Computed values

* Ag25Bi3O18 in P-3: r2SCAN+rVV10 with the gap of HSE06, with independent particles k_film(248 nm) 1.71, index of refraction of the film at 248 nm 2.42
* BaBe3O4 in P-62c: r2SCAN with the gap of HSE06, with independent particles k_film(248 nm) 0.00, index of refraction of the film at 248 nm 1.88
* Ta4FeGa in P4/mmm: r2SCAN, with independent particles k_film(248 nm) 2.46, index of refraction of the film at 248 nm 2.47
* In3Sb2Te in Immm: r2SCAN+rVV10, with independent particles k_film(248 nm) 2.22, index of refraction of the film at 248 nm 1.09
* KBiO3 in I4/mcm: r2SCAN, with independent particles k_film(248 nm) 1.01, index of refraction of the film at 248 nm 2.17
* TiFeAs in Pnma: r2SCAN, with independent particles k_film(248 nm) 1.94, index of refraction of the film at 248 nm 2.36
* Ni2Zn3Si in Fd-3m: r2SCAN, with independent particles k_film(248 nm) 2.61, index of refraction of the film at 248 nm 1.73
* Ca3BiO6 in R-3: r2SCAN, with independent particles k_film(248 nm) 0.15, index of refraction of the film at 248 nm 1.65
* SrHgPb in P63mc: r2SCAN+rVV10, with independent particles k_film(248 nm) 2.18, index of refraction of the film at 248 nm 1.11
* FeSbO4 in I41md: r2SCAN+U with the gap of HSE06, with independent particles k_film(248 nm) 0.87, index of refraction of the film at 248 nm 2.46
* Ni2MnIrO8 in Cmmm: r2SCAN, with independent particles k_film(248 nm) 1.48, index of refraction of the film at 248 nm 1.94
* PdSbTe in P213: r2SCAN+rVV10, with independent particles k_film(248 nm) 2.05, index of refraction of the film at 248 nm 1.40
* Sc4C3 in I-43d: r2SCAN with the gap of HSE06, with independent particles k_film(248 nm) 2.02, index of refraction of the film at 248 nm 2.58
* Hf4NiIr in I422: r2SCAN, with independent particles k_film(248 nm) 2.37, index of refraction of the film at 248 nm 2.05
* ZnMnTi2O6 in R3: r2SCAN+U with the gap of HSE06, with independent particles k_film(248 nm) 0.63, index of refraction of the film at 248 nm 2.97
* LaAg2Al3 in P6/mmm: r2SCAN, with independent particles k_film(248 nm) 2.53, index of refraction of the film at 248 nm 1.33
* Rb17Fe5O16 in Cm: r2SCAN+U with the gap of HSE06, with independent particles k_film(248 nm) 0.58, index of refraction of the film at 248 nm 2.25
* Pb3Zn3V2TeO14 in P321: r2SCAN+rVV10 with the gap of HSE06, with independent particles k_film(248 nm) 0.42, index of refraction of the film at 248 nm 2.78
* BeB2C2 in Pmmn: r2SCAN with the gap of HSE06, with independent particles k_film(248 nm) 1.71, index of refraction of the film at 248 nm 2.83
* Mn4PdS8 in C2/m: r2SCAN, with independent particles k_film(248 nm) 1.66, index of refraction of the film at 248 nm 1.53
* HfIrZn in Pnma: r2SCAN, with independent particles k_film(248 nm) 2.52, index of refraction of the film at 248 nm 2.04
* CoZn2 in I41/amd: r2SCAN, with independent particles k_film(248 nm) 2.93, index of refraction of the film at 248 nm 1.67
* Bi2CoFeO6 in P4mm: r2SCAN with the gap of HSE06, with independent particles k_film(248 nm) 0.77, index of refraction of the film at 248 nm 2.72
* MnZrO3 in R3c: r2SCAN with the gap of HSE06, with independent particles k_film(248 nm) 0.41, index of refraction of the film at 248 nm 2.33